Simulation summary

| formula | case | theory | remark | result |
|---|---|---|---|---|
| amorphous In-Ga oxide (In:Ga = 3:1) | O atom (bonded to 4 In at 2.08 to 2.25 Å), defect-free, quenched sample 6 | LAK on r²SCAN geometries | such values missed their lab check; a learned potential made the glass | ¹⁷O quadrupolar coupling constant C_Q -1.86 MHz |
| In-Ga-Zn oxide (amorphous, 1:2:1 metal atomic ratio) | O atom (bonded to 2 In and 2 Ga; 2.92 Å from the defect) at an O vacancy holding one H (charge +1; as H on metal; the missing O was bonded to 1 In, 1 Ga and 1 Zn; nearest metals Zn at 2.0 Å, Ga at 2.0 Å, In at 2.9 Å, Ga at 3.1 Å and Ga at 3.2 Å) | HSE06 on r²SCAN geometries | such values missed their lab check; a learned potential made the glass | ¹⁷O quadrupolar coupling constant C_Q 2.84 MHz |
| In-Ga-Zn oxide (amorphous, 2:3:1 metal atomic ratio) | O atom (bonded to 2 In and 1 Ga; 3.65 Å from the defect) at interstitial H (charge -1; as a hydroxyl; nearest metals Zn at 2.2 Å, In at 2.4 Å, In at 2.6 Å, In at 2.8 Å and Ga at 3.3 Å) | r2SCAN | such values missed their lab check; a learned potential made the glass; metals trap two of the electrons, and in HSE06 such forms are almost never as stable as charge +1 | ¹⁷O quadrupolar coupling constant C_Q 5.72 MHz; quadrupole asymmetry parameter η 0.69 |
| amorphous In-Zn-O with In:Zn = 2:1 | O atom (bonded to 2 In and 2 Zn; 2.93 Å from the defect) at interstitial H (charge +1; as a hydroxyl; nearest metals Zn at 2.3 Å, Zn at 2.4 Å, In at 2.7 Å, Zn at 2.9 Å and In at 2.9 Å) | HSE06 on r²SCAN geometries | such values missed their lab check; a learned potential made the glass | ¹⁷O quadrupolar coupling constant C_Q 3.03 MHz |
| In-Ga-Zn oxide (amorphous, 2:1:3 metal atomic ratio) | O atom (of a hydroxyl; neighbours Zn at 2.05 Å (which has 4 O), In at 2.20 Å (6 O), In at 2.50 Å (6 O); H at 0.970 Å; 0.97 Å from the defect) at interstitial H (charge +1; as a hydroxyl; nearest metals Zn at 2.4 Å, In at 2.5 Å, Zn at 2.7 Å, In at 2.7 Å and Ga at 3.0 Å) | LAK on r²SCAN geometries | such values missed their lab check; a learned potential made the glass; includes a lasting rearrangement of the glass | ¹⁷O quadrupolar coupling constant C_Q -6.51 MHz; quadrupole asymmetry parameter η 0.19 |
| In-Ga-Zn oxide (amorphous, 4:1:1 metal atomic ratio) | O atom (bonded to 3 In; 3.54 Å from the defect) at an O vacancy holding two H (charge 0; as two H on metals; the missing O was bonded to 4 In; nearest metals In at 2.1 Å, In at 2.2 Å, In at 2.3 Å, In at 2.4 Å and Ga at 3.2 Å) | r2SCAN | such values missed their lab check; a learned potential made the glass | ¹⁷O quadrupolar coupling constant C_Q 4.60 MHz; quadrupole asymmetry parameter η 0.28 |
| amorphous In-Ga-O with In:Ga = 1:1 | O atom (bonded to 1 In and 2 Ga; 2.85 Å from the defect) at an O vacancy holding one H (charge -1; as H on metal; the missing O was bonded to 2 In and 1 Ga; nearest metals Ga at 1.9 Å, In at 2.3 Å, In at 2.5 Å, In at 3.6 Å and Ga at 3.7 Å) | LAK on r²SCAN geometries | such values missed their lab check; a learned potential made the glass; it may ionize in a larger cell; metals trap two of the electrons, and in HSE06 such forms are almost never as stable as charge +1 | ¹⁷O quadrupolar coupling constant C_Q 3.80 MHz |
| In-Ga-Zn oxide (amorphous, 3:2:1 metal atomic ratio) | O atom (bonded to 2 Ga and 1 Zn; 3.84 Å from the defect) at interstitial H (charge -1; as a hydroxyl; nearest metals Zn at 2.4 Å, Zn at 2.6 Å, Ga at 2.7 Å, In at 2.7 Å and In at 3.0 Å) | LAK on r²SCAN geometries | such values missed their lab check; a learned potential made the glass; metals trap two of the electrons, and in HSE06 such forms are almost never as stable as charge +1; includes a lasting rearrangement of the glass | ¹⁷O quadrupolar coupling constant C_Q 5.82 MHz |
| amorphous Ga-Zn-O with Ga:Zn = 1:1 | O atom (bonded to 2 Ga and 1 Zn; 2.81 Å from the defect) at an O vacancy holding one H (charge -1; as H on metal; the missing O was bonded to 2 Ga and 1 Zn; nearest metals Ga at 1.7 Å, Ga at 2.0 Å, Zn at 2.2 Å, Ga at 3.6 Å and Ga at 3.6 Å) | LAK on r²SCAN geometries | such values missed their lab check; a learned potential made the glass; metals trap two of the electrons | ¹⁷O quadrupolar coupling constant C_Q 4.38 MHz |
| In-Ga-Zn oxide (amorphous, 1:3:6 metal atomic ratio) | O atom (bonded to 4 Zn at 1.96 to 1.99 Å), quenched sample no. 6, free of defects | r²SCAN with semicore states | such values missed their lab check; a learned potential made the glass; the sign means little, as η is near 1 | ¹⁷O quadrupolar coupling constant C_Q 1.70 MHz |
| amorphous In-Ga-O with In:Ga = 1:2 | O atom (bonded to 3 In and 1 Ga; 2.75 Å from the defect) at an O vacancy holding two H (charge +2; as one H on metal and a hydroxyl; the missing O was bonded to 2 Ga; nearest metals Ga at 1.8 Å, Ga at 2.0 Å, Ga at 2.7 Å, In at 3.3 Å and In at 3.5 Å) | LAK on r²SCAN geometries | such values missed their lab check; a learned potential made the glass | ¹⁷O quadrupolar coupling constant C_Q 3.30 MHz |
| In-Ga-Zn oxide (amorphous, 3:1:1 metal atomic ratio) | O atom (bonded to 3 In at 2.05 to 2.28 Å), quenched sample no. 5, free of defects | r²SCAN with semicore states | such values missed their lab check; a learned potential made the glass | ¹⁷O quadrupolar coupling constant C_Q 3.37 MHz |
| amorphous Ga-Zn oxide (Ga:Zn = 1:2) | O atom (bonded to 2 Ga and 1 Zn at 1.83 to 1.89 Å), defect-free, quenched sample 3 | LAK on r²SCAN geometries | such values missed their lab check; a learned potential made the glass | ¹⁷O quadrupolar coupling constant C_Q 5.52 MHz |
| In-Ga-Zn oxide (amorphous, 1:1:4 metal atomic ratio) | O atom (bonded to 1 In, 1 Ga and 2 Zn; 3.02 Å from the defect) at an O vacancy with one H 2.1 Å away (charge -1; as H on metal; the missing O was bonded to 1 Ga and 2 Zn; the metals nearest to the vacant site are Ga at 1.5 Å, Zn at 1.6 Å, Zn at 1.9 Å, Ga at 3.3 Å and Zn at 3.4 Å) | HSE06 on r²SCAN geometries | such values missed their lab check; a learned potential made the glass; it may ionize in a larger cell; metals trap two of the electrons, and in HSE06 such forms are almost never as stable as charge +1 | ¹⁷O quadrupolar coupling constant C_Q -2.01 MHz |
| amorphous In-Zn-O with In:Zn = 1:2 | O atom (bonded to 3 In; 2.44 Å from the defect) at interstitial H (charge -1; as a hydroxyl; nearest metals Zn at 2.3 Å, Zn at 2.4 Å, In at 2.8 Å, Zn at 3.0 Å and In at 3.0 Å) | r2SCAN | such values missed their lab check; a learned potential made the glass; it may ionize in a larger cell; metals trap two of the electrons, and in HSE06 such forms are almost never as stable as charge +1 | ¹⁷O quadrupolar coupling constant C_Q 5.79 MHz; quadrupole asymmetry parameter η 0.10 |
| amorphous Ga-Zn-O with Ga:Zn = 2:1 | O atom (bonded to 3 Ga; to 2 Ga without the defect; 3.33 Å from the defect) at interstitial H (charge -1; as a hydroxyl; nearest metals Ga at 2.5 Å, Ga at 2.7 Å, Ga at 3.1 Å, Ga at 3.3 Å and Ga at 3.3 Å) | r2SCAN | such values missed their lab check; a learned potential made the glass; metals trap two of the electrons; includes a lasting rearrangement of the glass | ¹⁷O quadrupolar coupling constant C_Q 6.21 MHz; quadrupole asymmetry parameter η 0.28 |